At the rev-vdW-DF2 level, Mo_W in WSi2(112) (tetragonal, Si-terminated, site depth 5.1 Å) shows a perpendicular height of molybdenum measured from the outermost atoms of the clean surface of -5.11 angstrom, an off-site relaxation distance of molybdenum of 0.00 angstrom, a shortest Mo–Si distance of 2.58 angstrom, a Bader charge on Mo of 0.15 e and a maximum atomic displacement d_max in the host of 0.19 angstrom.